Computed values

polar o-phase (Pca21) HfO2 (001) film with 6 layers of metal ions and vacuum on both sides, polar axis c, 1×2 cell, with 2 × (OH⁻ added on the positive face and H⁺ added on the negative face), doped with 2 Sm for Hf and 1 O vacancy per 52 Å² cell, dopants in the middle layers
functional: LDA on r2SCAN+rVV10 geometries
remark: not checked against measurements; the doped film is only metastable
solution energy (taking up bixbyite Sm2O3 and giving off monoclinic HfO2): -0.177 eV per Sm